Simulation summary

Q: What does PW91 give for an isolated sheet of S₃SeSnTa?
A: The density of states within about 0.2 eV of the Fermi energy is 0.367 states/eV per atom.

Task: estimate the GGA-PBEsol result for Ni3Au2Cd3 (Pmmm) (+1.6% biaxial strain in the (001) plane, other dimensions held) (remark: doubtful).
Answer: density of states within about 0.2 eV of the Fermi energy 0.442 states/eV per atom

Q: What does revPBE give for hafnium monosilicide (Cmmm, #65) (in the unit cell of TiSi)?
A: The density of states within about 0.2 eV of the Fermi energy is 0.334 states/eV per atom and the average vF is 6.438 10⁵ m/s.

Task: estimate the GGA-PBE result for cadmium tin nitride (R3m, #160) (in the unit cell of ZnSnN₂).
Answer: density of states within about 0.2 eV of the Fermi energy 0.143 states/eV per atom

Task: estimate the DFT-LDA result for Zr4WC5 (R-3m) (+2% biaxial strain in the (0001) plane).
Answer: density of states within about 0.2 eV of the Fermi energy 0.249 states/eV per atom

Measurements on unstrained Fe0.5Ni0.5 (alloy, Fm-3m) find an ordered moment of 2.6 μB (for Fe, neutron diffraction and magnetometry).
Q: What does WC give for FeNi (C2/m, #12) (uniaxial strain ∥ [001]: -0.8%)?
A: The density of states within about 0.2 eV of the Fermi energy is 0.870 states/eV per atom, the average vF is 3.005 10⁵ m/s, the spin polarization ratio near the Fermi energy is -60.81 % and the maximum local spin moment is 2.626 Bohr magnetons.

Task: estimate the GGA-PBE result for Al₂CuRu (Cmme, #67).
Answer: density of states within about 0.2 eV of the Fermi energy 0.491 states/eV per atom

Q: What does revPBE+D3(BJ) give for Ca₂O₆PbSn (P4/mmm, #123) (remark: doubtful)?
A: The density of states within about 0.2 eV of the Fermi energy is 0.022 states/eV per atom.

Q: What does GGA-PBEsol give for Al₄CoCu (P4/mmm, #123)?
A: The density of states within about 0.2 eV of the Fermi energy is 0.489 states/eV per atom.

Q: What does GGA-PBEsol give for an isolated sheet of Se₄TaW?
A: The density of states within about 0.2 eV of the Fermi energy is 0.558 states/eV per atom.

Q: What does revPBE give for fluorite-type PtSn₂?
A: The density of states within about 0.2 eV of the Fermi energy is 0.365 states/eV per atom.

Task: estimate the GGA-PBEsol result for AgCZr₂ (P6₃/mmc, #194) (under biaxial strain of +0.5% in the (0001) plane).
Answer: density of states within about 0.2 eV of the Fermi energy 0.844 states/eV per atom, strain-induced change in total energy 0.769 meV/atom and average in-plane stress (σxx + σyy)/2 (tensile > 0) 1.281 GPa

Task: estimate the rSCAN result for AuPdSn₂ (P-3m1, #164).
Answer: density of states within about 0.2 eV of the Fermi energy 0.350 states/eV per atom and average vF 9.667 10⁵ m/s

Q: What does r²SCAN give for W2Si3C5 (I-4m2) (-1% biaxial strain in the (001) plane) (remark: doubtful: the average over energy may be far from the value at the Fermi level itself, and can even change the other way)?
A: The density of states within about 0.2 eV of the Fermi energy is 0.324 states/eV per atom.

Task: estimate the GGA-PBEsol result for tungsten digermanide (I4/mmm, #139) (in the unit cell of WSi₂).
Answer: density of states within about 0.2 eV of the Fermi energy 0.179 states/eV per atom and average vF 5.022 10⁵ m/s

Q: What does DFT-LDA give for LiPbAlBi2 (Pmmm)?
A: The density of states within about 0.2 eV of the Fermi energy is 0.517 states/eV per atom.

As measured, TiN (Fm-3m) has a shear modulus of 176.2 GPa, a Young's modulus of 350 GPa, a C11 of 625 GPa (cubic) and a C12 of 165 GPa (cubic).
Task: estimate the GGA-PBEsol result for rock-salt titanium nitride (Fm-3m, #225).
Answer: density of states within about 0.2 eV of the Fermi energy 0.403 states/eV per atom, average vF 7.327 10⁵ m/s, GH 199.4 GPa, VRH Young's modulus 489.9 GPa, elastic constant C11 640.1 GPa and elastic constant C12 131.0 GPa

Q: What does PBE+U give for CuO₆Ti₂Zn (R3, #146) (remark: doubtful)?
A: The density of states within about 0.2 eV of the Fermi energy is 0.393 states/eV per atom and the maximum local spin moment is 0.580 Bohr magnetons.

Q: What does GGA-PBEsol give for rock-salt zirconium nitride (under biaxial strain of +1.5% in the (001) plane)?
A: The density of states within about 0.2 eV of the Fermi energy is 0.336 states/eV per atom, the average vF is 10.01 10⁵ m/s, the strain-induced change in total energy is 10.12 meV/atom and the average in-plane stress (σxx + σyy)/2 (tensile > 0) is 8.992 GPa.

Q: What does PBE+D3(BJ) give for 1T-titanium diselenide (under biaxial strain of -1% in the (0001) plane)?
A: The density of states within about 0.2 eV of the Fermi energy is 0.320 states/eV per atom, the average vF is 4.398 10⁵ m/s, the strain-induced change in total energy is 1.974 meV/atom and the average in-plane stress (σxx + σyy)/2 (tensile > 0) is -1.368 GPa.

Q: What does DFT-LDA give for FeCoPdCu (Pmmm)?
A: The density of states within about 0.2 eV of the Fermi energy is 0.859 states/eV per atom, the average vF is 2.925 10⁵ m/s, the spin polarization ratio near the Fermi energy is -60.20 % and the maximum local spin moment is 2.842 Bohr magnetons.

Q: What does GGA-PBE give for Cu₂La (P6/mmm, #191) (at a pressure of 3 GPa)?
A: The density of states within about 0.2 eV of the Fermi energy is 0.601 states/eV per atom and the average vF is 5.386 10⁵ m/s.

Q: What does r²SCAN give for a sheet of TaWMoS6 (-1.2% biaxial strain in its plane)?
A: The density of states within about 0.2 eV of the Fermi energy is 0.317 states/eV per atom, the strain-induced change in total energy is 4.853 meV/atom and the avg. in-plane σ2D (tension > 0) is -2.205 N/m.

Task: estimate the GGA-PBEsol result for Au₂In (P6₃/mmc, #194).
Answer: density of states within about 0.2 eV of the Fermi energy 0.286 states/eV per atom